According to r2SCAN, CaY$_{2}$S$_{4}$ (space group Pnma) (T = 600 K) has a frequency ω at which the normalized cumulative κ$_{L}$ reaches 50% of 55 1/cm and a frequency ω at which the normalized cumulative κ$_{L}$ reaches 90% of 142 1/cm.